{"compound": "RuCo2ScB2", "space_group": "Cmmm", "method": "DFT-r2SCAN", "bulk modulus B [GPa]": 226}
{"compound": "Ga3NiCu4Te8", "space_group": "P-4", "system": "(111) surface", "method": "DFT-r2SCAN", "r²SCAN ΔE_ads(H) [eV]": -0.01, "CO adsorption energy (r2SCAN) [eV]": -0.78, "ΔE(H*) − ΔE(CO*) computed with r2SCAN [eV]": 0.77}
{"compound": "Na3Dy4CuPd24O32", "space_group": "Imm2", "method": "DFT-r2SCAN", "remark": "4f moments left out", "net magnetic moment μ [Bohr magnetons per atom]": 0.00}
{"compound": "BiPt2Y3Pr2", "space_group": "I-42m", "method": "DFT-r2SCAN", "shear modulus [GPa]": 20, "Young's modulus E [GPa]": 55}
{"compound": "OsCu8Si3Se12", "space_group": "P1", "method": "r2SCANh", "ΔEf [eV atom⁻¹]": -0.31}
{"compound": "MoO3-II", "space_group": "P21/m", "method": "DFT-PBEsol", "net magnetic moment μ [Bohr magnetons per atom]": 0.00}
{"compound": "Ga2Ge2O7", "space_group": "P21/c", "method": "DFT-HSE06", "theoretical band gap [eV]": 4.19}
{"compound": "ZnBeGe2As4", "space_group": "P-42c", "system": "(110) surface", "method": "DFT-r2SCAN", "surface energy [J m-2]": 0.78}